RPBE//rev-vdW-DF2 predicts that the reaction AlHI* → AlI* + H* on Al-terminated Al3Ti(110) (remark: this method puts whole depositions too far uphill) has a reaction energy (each species adsorbed separately) of 0.10 eV.